Simulation summary

With PBE, we obtain for a Sc dopant on a Ti site (ScTi) (site 1 of 2) in Ti2Si3C5 (P3m1, No. 156) (1/6 substitution) (remark: doubtful) a total magnetization of the cell of 0.440 Bohr magnetons and a maximum spin magnetic moment on a single atom of 0.045 Bohr magnetons.

With PBEsol, we obtain for a neutral vacant Mg site (VMg) in ordered Mg0.75Cd0.25O (Pm-3m, No. 221) (32-atom simulation cell) a total magnetization of the cell of 0.068 Bohr magnetons and a maximum spin magnetic moment on a single atom of 0.004 Bohr magnetons.